Calculated properties

crystal, space group, case, method, density of states N(E) averaged over approximately E_F ± 0.4 eV [states/eV per atom]
Au2In3Sb, No. 160, "Zn on the Au site (next to 5 In and 3 Sb), 1 of 8 replaced", PBEsol, 0.358
Hf2ZrNb2S10, No. 1, "neutral S vacancy (site 4 of 10), supercell of 30 atoms", PBEsol, 0.246